First-principles data

We ran r²SCAN+U shifted to the HSE06 gap on CoSrF5 (space group C2/c, monoclinic) and found that its energy at which direct absorption first reaches 1 per micrometre is 4.94 eV, its calculated energy difference ΔE (absorption onset minus band gap) is 0.57 eV, its energy at which direct absorption first reaches 10 per micrometre is 5.45 eV, its α at 589 nm (direct transitions only) is 0.00 per μm and its theoretical maximum power conversion efficiency of a 0.5 μm thick solar cell from direct absorption is 0.0 %.
When AuSnP2 (space group C2/m) is calculated with DFT (r2SCAN), the color coordinate L* is 75, the redness (a*) is -1, the yellowness (b*) is 1 and the CIE 1976 a,b chroma is 1.
We ran DFT (r2SCAN) on SnZr5 (space group P-62m, hexagonal) and found that its average volume of zirconium atoms by Bader partitioning is 21.6 Å³ and its average volume of tin atoms by Bader partitioning is 29.2 Å³.
When Ti2NbIn2 (space group C2/m) is calculated with DFT (r2SCAN), the V/N is 19.1 A^3/atom.
When Ru2Si (space group I4/mmm, tetragonal) is calculated with DFT (r2SCAN), the reflectance at a wavelength of 450 nm is 61 %, the reflectance at a wavelength of 550 nm is 59 %, the reflectance at a wavelength of 633 nm is 61 % and the reflectance at a wavelength of 650 nm is 61 %.
When AlAgSrF6 (space group P-31c, trigonal) is calculated with DFT (r2SCAN), the K/μ is 2.88, the longitudinal speed of sound is 4.66 km s⁻¹, the transverse wave speed cT is 2.27 km s⁻¹, the mean sound velocity vm is 2.55 km s⁻¹, the Debye temperature is 310 K and the κph,min is 0.85 W/(m K).
We ran r²SCAN+U on TiScLa2O6 (space group P2_1/c, monoclinic) and found that its E_VBM − E_VBM(opposite spin) is 3.01 eV and its fully spin-polarised energy range at the bottom of the conduction band is 0.28 eV.
When Al3Pt12V (space group P4/mmm, tetragonal) is calculated with DFT (r2SCAN), the stiffness matrix element C11 is 356 GPa, the stiffness matrix element C12 is 196 GPa, the stiffness matrix element C13 is 198 GPa, the stiffness matrix element C33 is 354 GPa, the stiffness matrix element C44 is 116 GPa and the stiffness matrix element C66 is 118 GPa.
We ran DFT (r2SCAN) on Ru2PdPt8 (space group C2/m) and found that its heat of formation is -0.01 eV atom⁻¹.
We ran DFT (r2SCAN) on ScBiAg2Se4 (space group P2/m, monoclinic) and found that its K/μ is 3.31, its longitudinal speed of sound is 3.59 km s⁻¹, its transverse wave speed cT is 1.67 km s⁻¹, its mean sound velocity vm is 1.88 km s⁻¹, its Debye temperature is 195 K and its κph,min is 0.47 W/(m K).
When Cu4RhY (space group F-43m, cubic) is calculated with DFT (r2SCAN), the heat of formation is -0.26 eV atom⁻¹.
When Ca5In2Si2 (space group Cmce) is calculated with DFT (r2SCAN), the interband ε2 averaged over 800–2500 nm is 25.
We ran r²SCAN+rVV10 shifted to the HSE06 gap on LaSe2I2 (space group P-1) and found that its calculated energy difference ΔE (absorption onset minus band gap) is 0.04 eV, its energy at which direct absorption first reaches 10 per micrometre is 2.44 eV, its α at 589 nm (direct transitions only) is 3.2 per μm and its theoretical maximum power conversion efficiency of a 0.5 μm thick solar cell from direct absorption is 20.7 %.
We ran DFT (r2SCAN) on Pd3MgLa2Si4 (space group P-4m2, tetragonal) and found that its heat of formation is -0.84 eV atom⁻¹.
We ran DFT (r2SCAN) on Zn2Ca3Ba (space group C2/m, monoclinic) and found that its magnetic polarization J is 0.013 T and its DOS spin polarization at EF is 2 %.
When Ni3FeCa2Ge4 (space group P-4m2, tetragonal) is calculated with DFT (r2SCAN), the dNN(Ni–Ge) is 2.38 Å, the dNN(Fe–Ge) is 2.42 Å and the dNN(Ca–Ni) is 3.10 Å.
When Na2NiV2O4F6·2H2O (space group P2_1/c, monoclinic) is calculated with r²SCAN+U shifted to the HSE06 gap, the zero-frequency electronic refractive index is 1.76, the clamped-ion dielectric permittivity ε(∞) is 3.09, the refractive index at 589 nm is 1.80, the static electronic birefringence is 0.300, the Δn at 589 nm is 0.342 and the Abbe number (νd) is 24.
We ran DFT (r2SCAN) on Ga3Pd4MgLa2 (space group P-4m2, tetragonal) and found that its V/N is 20.0 A^3/atom.
We ran DFT (r2SCAN) on NbCrPt2 (space group P4/mmm) and found that its plasma frequency ωp is 5.00 eV, its r.m.s. Fermi speed is 4.13 ×10⁵ m/s, its product of resistivity and mean free path is 9.62 ×10⁻¹⁶ Ω m², its ωp,min is 4.57 eV, its maximum Drude plasma frequency is 5.76 eV and its ρλ product along the best axis is 7.94 ×10⁻¹⁶ Ω m².
We ran DFT (r2SCAN) on KYC8O8 (space group P4/mcc) and found that its linear pressure coefficient of Eg is 27.7 meV/GPa, its calculated band gap volume deformation potential is -1.21 eV, its calculated change in the smallest direct energy gap per unit volumetric strain is -1.77 eV and its B is 43.6 GPa.
When NiNbGe2 (space group P4/nmm, tetragonal) is calculated with DFT (r2SCAN), the V/N is 14.8 A^3/atom.
We ran DFT (r2SCAN) on PtTl2Te3O12 (space group R-3m, rhombohedral) and found that its effective mass of holes in the a–b plane is 3.6 m0 and its c-axis hole mass mh,c is 1.7 m0.
When C2H6ClCuSe (space group P2_1/c, monoclinic) is calculated with r²SCAN+rVV10, the V/N is 11.6 A^3/atom.
We ran r²SCAN+rVV10 shifted to the HSE06 gap on Ag2CeCaBr8 (space group P2/m, monoclinic) and found that its calculated energy difference ΔE (absorption onset minus band gap) is 0.03 eV, its energy at which direct absorption first reaches 10 per micrometre is 1.53 eV, its α at 589 nm (direct transitions only) is 18 per μm and its theoretical maximum power conversion efficiency of a 0.5 μm thick solar cell from direct absorption is 31.8 %.
When Pu3MnNa3S8 (space group R-3m, rhombohedral) is calculated with DFT (r2SCAN), the heat of formation is -1.68 eV atom⁻¹.
When SrPdIn (space group Pnma) is calculated with DFT (r2SCAN), the In quadrupolar coupling magnitude is 138 MHz and the maximum indium nuclear quadrupole resonance (NQR) frequency is 23.0 MHz.
When NbAgK2S4 (space group Fddd, orthorhombic) is calculated with r²SCAN+rVV10, the n(K 3p) per atom summed over filled states is 6.0, the occupied K 3p band center relative to the valence band maximum is -13.22 eV, the n(Ag 4d) per atom summed over filled states is 9.8, the occupied Ag 4d band center relative to the valence band maximum is -3.51 eV, the n(Nb 4d) per atom summed over filled states is 4.0 and the n(S 3p) per atom summed over filled states is 4.7.
When Cs6H3Br2Cl (space group C2/m, monoclinic) is calculated with r²SCAN+rVV10 shifted to the HSE06 gap, the refractive index for 589 nm light polarised parallel to the b-axis is 1.67, the n(589 nm) at 48° from the a axis is 1.68 and the 589 nm refractive index for polarization 34° off the c-axis is 1.69.
We ran DFT (r2SCAN) on AlCoNd3S7 (space group P6_3, hexagonal) and found that its density is 4.69 g cm⁻³.
When SnPbO4 (space group Cmmm, orthorhombic) is calculated with DFT (r2SCAN), the electron DOS effective mass is 0.14 m0, the effective density of states in the conduction band at 300 K is 1.3e+18 cm^-3, the effective hole mass is 1.8 m0, the m*_DOS,h is 1.7 m0, the 300 K effective density of valence-band states NV is 5.5e+19 cm^-3 and the splitting of the top two valence bands is 0.47 eV.
When LiCs3Br4 (space group Pnma, orthorhombic) is calculated with r²SCAN+rVV10, the dNN(Li–Br) is 2.49 Å and the dNN(Cs–Br) is 3.45 Å.
When CsCl-type AuMg is calculated with DFT (r2SCAN), the color coordinate L* is 95, the redness (a*) is 0.00, the yellowness (b*) is 0.00 and the CIE 1976 a,b chroma is 0.00.